Computed values

At the r2SCAN on HSE06 geometries level, N on O's site next to a vacancy of O in HfSiO4 (I41/amd) (charge 0, spin 1/2, about Cs symmetry, nucleus: Si with 4 O at 1.63 to 1.65 Å, 5.5 Å from the atom with the most spin) (remark: this charge is never the stable one) shows a spin density integrated over the atom's Voronoi cell of 0.003 electrons.
At the PBEsol on HSE06 geometries level, N on Si's site next to Sn on Si's site in diamond cubic Si (Fd-3m) (charge 0, spin 1/2, about C3v symmetry, nucleus: Sn with 3 Si at 2.54 Å and 1 N at 2.84 Å, part of the defect and with the most spin) shows a spin density integrated over the atom's Voronoi cell of 0.265 electrons.
According to HSE, Nᵢ in 3C-carborundum (F4̄3m) (3C polytype, charge +2, spin 1/2, about C2v symmetry, nucleus: Si with 3 C at 1.83 to 1.86 Å and 1 N at 1.85 Å, 1.85 Å from the atom with the most spin, mean of 2 alike) has a spin density integrated over the atom's Voronoi cell of -0.001 electrons, a spin-up minus spin-down s occupation in the atom's PAW sphere of -0.001 electrons, a spin-up minus spin-down p occupation in the atom's PAW sphere of -0.004 electrons and a d-orbital spin population in the atom's PAW sphere of 0.003 electrons.
At the DD-PBE0 on HSE06 geometries level, interstitial C in zinc-blende SiGe (F-43m) (an ordered alloy, charge -1, spin 1/2, about Cs symmetry, nucleus: Ge with 4 Si at 2.42 to 2.51 Å, 3.45 Å from the atom with the most spin) shows a spin density integrated over the atom's Voronoi cell of 0.033 electrons.
According to HSE, the Hᵢ–Oᵢ center in baddeleyite-type hafnium(IV) oxide (charge 0, spin 1/2, about C1 symmetry, nucleus: Hf with 8 O at 2.09 to 2.38 Å, 2.19 Å from the atom with the most spin) (remark: this charge is never the stable one) has a spin density integrated over the atom's Voronoi cell of -0.009 electrons, a spin-up minus spin-down p occupation in the atom's PAW sphere of -0.001 electrons and a d-orbital spin population in the atom's PAW sphere of -0.008 electrons.
At the r2SCAN on HSE06 geometries level, the C_N–Va_N center in β-trisilicon tetranitride (P6₃/m) (charge -1, spin 1/2, on the N site with 3 Si at a mean 1.73 Å and the N site with 3 Si at a mean 1.74 Å, about Cs symmetry, nucleus: Si with 2 N at 1.77 Å and 1 C at 1.78 Å, 3.0 Å from the atom with the most spin) shows a spin density integrated over the atom's Voronoi cell of 0.128 electrons.
At the PBEsol on HSE06 geometries level, Rh_Ga in indium gallium zinc oxide (P2/m) (Ga and Zn ordered in rows, charge +1, spin 1/2, about Cs symmetry, nucleus: Rh with 5 O at 1.86 to 2.05 Å, part of the defect and with the most spin) shows a spin density integrated over the atom's Voronoi cell of 0.574 electrons.
At the r2SCAN on HSE06 geometries level, the As_Si–Mg_Si center in quartz (silicon(IV) oxide) (P3₂21) (charge 0, spin 1/2, about C1 symmetry, nucleus: Si with 4 O at 1.61 Å, 1.61 Å from the atom with the most spin) (remark: HSE06, which gave the structure, may spread the hole too far) shows a spin density integrated over the atom's Voronoi cell of -0.002 electrons.
According to HSE, the Va_As–Va_Ga center in zinc-blende gallium monoarsenide (charge +1, spin 1/2, about Cs symmetry, nucleus: As with 3 Ga at 2.45 Å, with the most spin) (remark: sensitive to the k-mesh) has a spin density integrated over the atom's Voronoi cell of 0.471 electrons, a spin-up minus spin-down s occupation in the atom's PAW sphere of 0.020 electrons, a spin-up minus spin-down p occupation in the atom's PAW sphere of 0.235 electrons and a d-orbital spin population in the atom's PAW sphere of -0.001 electrons.
At the HSE level, F_O in alpha-aluminum(III) oxide (R3̄c) (charge 0, spin 1/2, about C2 symmetry, nucleus: F with 2 Al at 1.78 Å, part of the defect, 2.5 Å from the atom with the most spin) (remark: this charge is never the stable one) shows a spin density integrated over the atom's Voronoi cell of 0.167 electrons, a spin-up minus spin-down s occupation in the atom's PAW sphere of 0.020 electrons and a spin-up minus spin-down p occupation in the atom's PAW sphere of 0.046 electrons.
According to PBEsol on HSE06 geometries, Va_Ga in 3C-gallium monophosphide (charge 0, spin 3/2, about Td symmetry, nucleus: Ga with 4 P at 2.36 Å, 5.95 Å from the atom with the most spin, mean of 12 alike) has a spin density integrated over the atom's Voronoi cell of 0.001 electrons.
At the HSE level, the N_O–Si_In center in bixbyite diindium trioxide (Ia3̄) (charge +1, spin 1/2, on the In site with 6 O at a mean 2.19 Å, about C1 symmetry, nucleus: Si with 4 O at 1.68 to 1.69 Å, part of the defect, 2.82 Å from the atom with the most spin) (remark: this charge is never the stable one) shows a spin density integrated over the atom's Voronoi cell of -0.001 electrons, a spin-up minus spin-down s occupation in the atom's PAW sphere of -0.001 electrons, a spin-up minus spin-down p occupation in the atom's PAW sphere of -0.002 electrons and a d-orbital spin population in the atom's PAW sphere of -0.001 electrons.